First-principles data

DFT-r2SCAN gives Mg₂La₃B (space group P2/m) (remark: doubtful: the average over energy may be far from the value at the Fermi level itself, and can even change the other way) an electronic density of states near the Fermi level (within about 0.4 eV) of 0.941 states/eV per atom. mBEEF predicts that a neutral Pt vacancy in NbPtPd₄ (space group Cmmm) (36-atom cell) has an electronic density of states near the Fermi level (within about 0.4 eV) of 0.644 states/eV per atom. DFT-HSE06 predicts that Rh-site Ir in Sc₄Rh₂CoZn (space group R3̄m) (1 in 8) has an electronic density of states near the Fermi level (within about 0.4 eV) of 0.394 states/eV per atom. DFT-HSE06 predicts that Ca₂Pt₄AgGa₃ (space group P4̄m2) has an electronic density of states near the Fermi level (within about 0.4 eV) of 0.296 states/eV per atom. DFT (LDA) predicts that Zr-site Ti in Zr₂Al₃ (space group Fdd2) (1 in 12) has an electronic density of states near the Fermi level (within about 0.4 eV) of 0.610 states/eV per atom. DFT-r2SCAN predicts that Ge-site Al (4-fold site) in Sr₂MgRh₄Ge₃ (space group C222) (1 in 9) has an electronic density of states near the Fermi level (within about 0.4 eV) of 0.385 states/eV per atom. r²SCAN+SOC predicts that YRuIn₃ (space group Pm3̄m) has an electronic density of states near the Fermi level (within about 0.4 eV) of 0.409 states/eV per atom. DFT-r2SCAN gives Ba6Pt2Au (space group P-31m) an electronic density of states near the Fermi level (within about 0.4 eV) of 0.669 states/eV per atom. DFT-HSE06 gives ZrTi₂Co₂Si₃ (space group Cmcm) an electronic density of states near the Fermi level (within about 0.4 eV) of 0.508 states/eV per atom and a mixing enthalpy with respect to Cmcm Zr₃Co₂Si₃ and Cmcm Ti₃Co₂Si₃ of 18.72 meV atom⁻¹. DFT-PBEsol gives a neutral Pt-on-Ga antisite in Pt₂NiGa (space group P4/mmm) (32-atom cell) an electronic density of states near the Fermi level (within about 0.4 eV) of 0.911 states/eV per atom, a spin polarization near the Fermi level of -19.03 %, a net spin magnetisation per cell of 5.912 μB and a highest spin moment of any atom of 0.510 μB. DFT-r2SCAN gives HfTiFe₂Ir₂Ga₂ (space group P4̄m2) an electronic density of states near the Fermi level (within about 0.4 eV) of 0.231 states/eV per atom. SG4 gives TaWMo5 (space group I4mm) an electronic density of states near the Fermi level (within about 0.4 eV) of 0.491 states/eV per atom.